Relaxed structures from a DFT study of the aqueous oxidation of the Si-H bond of Si(SiH3)3-H (a cluster model of silicon) by HO2⁻; no further explicit waters, multistep oxidation

They can include metastable forms and fragments. Learned potentials proposed many of the starting structures.

The reactants' complex (11 H, 2 O and 4 Si atoms, charge -1, singlet), relaxed in B3LYP-D4 in a continuum of water:
17
pbc="F F F"
Si -1.015 -1.783 -0.115
Si 0.63 -0.192 0.396
Si -0.13 1.955 -0.167
Si 1.069 -0.26 2.7
H 1.882 -0.499 -0.35
O -0.653 0.13 -3.89
O 0.771 -0.136 -3.568
H -2.256 -1.461 0.641
H -1.337 -1.79 -1.565
H -0.57 -3.146 0.28
H -0.669 2.001 -1.553
H -1.221 2.348 0.762
H 0.966 2.954 -0.057
H 2.077 0.765 3.083
H -0.183 0.011 3.454
H 1.582 -1.596 3.105
H -0.942 0.698 -3.157

The products' complex (11 H, 2 O and 4 Si atoms, charge -1, singlet), relaxed in B3LYP-D4 in a continuum of water:
17
pbc="F F F"
Si -1.499 -0.445 1.841
Si 0.104 0.353 0.295
Si 2.19 -0.21 1.257
Si -0.099 -1.108 -1.556
H -1.533 2.112 -2.709
O -0.057 1.907 -0.078
O -0.644 2.467 -2.561
H -2.894 -0.303 1.329
H -1.446 0.289 3.139
H -1.293 -1.89 2.15
H 2.441 0.524 2.531
H 3.333 0.105 0.351
H 2.271 -1.667 1.572
H 0.936 -0.857 -2.601
H 0.049 -2.532 -1.134
H -1.425 -0.993 -2.231
H -0.435 2.246 -1.595

An intermediate (11 H, 2 O and 4 Si atoms, charge -1, singlet), relaxed in B3LYP-D4 in a continuum of water:
17
pbc="F F F"
Si -1.109 -1.891 -0.153
Si -0.138 0.42 -0.347
Si 1.864 -0.531 -1.153
Si -0.326 0.661 1.976
H -1.34 0.769 -1.18
O 0.623 2.075 -0.714
O -0.303 3.18 -0.443
H -0.508 -2.881 0.808
H -2.56 -1.862 0.246
H -1.133 -2.657 -1.449
H 1.618 -1.197 -2.466
H 3.053 0.35 -1.35
H 2.283 -1.61 -0.211
H -1.722 0.428 2.45
H 0.516 -0.373 2.647
H 0.095 1.979 2.541
H -0.912 3.141 -1.202
